Simulation summary

## Al1 Co1 Hf1 Ir1 (space group F-43m), (110) surface, 8.7 Å slab
optB86b-vdW results
work function: 4.42 eV